Calculated properties

According to r²SCAN+rVV10, CaSn3I8 (R-3m, no. 166) has an average volume per atom of 40.6 A^3/atom.
According to r²SCAN, LaCoN3 (P-1, no. 2) has an average volume per atom of 13.6 A^3/atom.
According to r²SCAN, Sr3Ir2Sn2 (Pbcm, no. 57) has an average volume per atom of 27.0 A^3/atom.
At the r²SCAN level, MgNiPdZn (I-4m2) shows an average volume per atom of 13.6 A^3/atom.
According to r²SCAN+rVV10, Rb2WSe4 (Pnma) has an average volume per atom of 33.0 A^3/atom.
At the r²SCAN level, HfTi4In3 (P4/mmm, no. 123) shows an average volume per atom of 19.4 A^3/atom.
According to r²SCAN, VFe3Ga (Cmcm) has an average volume per atom of 12.4 A^3/atom.
At the r²SCAN level, NaH5P2O6 (Cc, no. 9) shows an average volume per atom of 10.2 A^3/atom.
According to r²SCAN, Na3CuTi3S8 (R-3m, no. 166) has an average volume per atom of 19.1 A^3/atom.
At the r²SCAN level, Ge(PO4)(OH) (P21/c) shows an average volume per atom of 9.6 A^3/atom.
At the r²SCAN+rVV10 level, Na3Sc2PuTe6 (C2/m, no. 12) shows an average volume per atom of 29.8 A^3/atom.
According to r²SCAN+rVV10, C13H20BNO2 (P-1) has an average volume per atom of 8.0 A^3/atom.